When a Li(Pd) center in pyrite-type palladium pernitride (space group Pa-3, no. 205) (on 1 of 16 sublattice sites) is calculated with r²SCAN+D3(BJ) (remark: doubtful), the substitution energy E_sub is -1.78 eV. We ran BEEF-vdW on a Ge(Ga) center in tetragonal Ga1 K1 Po2 (space group I4/mcm, no. 140) (on 1 of 8 sublattice sites) (remark: doubtful: it includes the strain energy of another functional's geometry) and found that its substitution energy E_sub is 0.74 eV. When Zn substituting for Cu in CuInSiTe4 (space group I-4) (1 in 5) is calculated with r²SCAN (remark: doubtful), the substitution energy E_sub is 0.26 eV. We ran SevenNet-l3i5 (machine-learned potential) on Ti substituting for Sc in Sc2In2AlN5 (space group R-3m) (1 in 8) and found that its substitution energy E_sub is 0.88 eV. When a Cd(Ag) center (site 7 of 8) in trigonal Ag8 Au1 In3 (space group P3m1, no. 156) (on 1 of 32 sublattice sites) is calculated with PBEsol (remark: doubtful), the substitution energy E_sub is -0.08 eV. We ran PET-OMat-S (machine-learned potential) on a Pb(As) center in tetragonal As2 Pd4 Sc1 (space group P42/mnm, no. 136) (on 1 of 8 sublattice sites) and found that its substitution energy E_sub is 1.07 eV. We ran r²SCAN on Br substituting for Se (site 2 of 3) in ZnIn2SSe3 (space group P1) (1 in 15) and found that its substitution energy E_sub is 0.95 eV. We ran r²SCAN+SOC on Pb substituting for Hf in Hf2Si (space group I4/mcm) (1 in 16) (remark: doubtful: it includes the strain energy of another functional's geometry) and found that its substitution energy E_sub is 2.59 eV. We ran PBEsol on Gd substituting for La (13-fold site) in La3Zn2 (space group I4/mmm) (1 in 15) and found that its substitution energy E_sub is -0.02 eV. When a S(Te) center (site 1 of 2) in mitrofanovite Pt3Te4 (on 1 of 16 sublattice sites) is calculated with r²SCAN, the substitution energy E_sub is 0.29 eV. We ran optPBE-vdW on In substituting for Ge in Ca5GaGe2 (space group I4/mcm) (1 in 8) (remark: doubtful: it includes the strain energy of another functional's geometry) and found that its substitution energy E_sub is 0.96 eV. We ran SevenNet-0 (machine-learned potential) on Fe substituting for Cr in HfCrAs (space group P31m) (1 in 9) and found that its substitution energy E_sub is -0.17 eV. When a Zn(Ga) center in rhombohedral Cu1 Ga2 La1 Pt4 (space group R-3m, no. 166) (on 1 of 8 sublattice sites) is calculated with LDA (remark: doubtful: it includes the strain energy of another functional's geometry), the substitution energy E_sub is 0.57 eV. We ran PBEsol on a Zr(Ba) center (site 1 of 2) in rhombohedral Ba2 Cu1 Pt1 (space group R3m, no. 160) (on 1 of 14 sublattice sites) and found that its substitution energy E_sub is 1.05 eV. When an I(Te) center (site 1 of 5) in triclinic Cd1 Hg5 Se1 Te5 (space group P1, no. 1) (on 1 of 10 sublattice sites) is calculated with OFR2 (remark: doubtful: it includes the strain energy of another functional's geometry), the substitution energy E_sub is -0.11 eV. When Si substituting for Se in tetradymite-type Bi2Te2Se (space group R-3m) (1 in 7) is calculated with PET-MAD-S 1.6+D3(BJ) (machine-learned potential), the substitution energy E_sub is 2.83 eV.